r2SCAN+rVV10//rev-vdW-DF2 run on reaction Mo(PhEt)* → Mo* + PhEt* on Mo(110) precovered with 8.0 O per nm², 1.12 nm² cell, PhEt: ethylbenzene (remark: the same calculation in rev-vdW-DF2 missed its lab check on clean surfaces' barriers; the layer rearranges into a higher form than its reference, and a lower one may exist; only an estimate, as no saddle converged) finished: reverse barrier referenced to the products adsorbed separately = 1.90 eV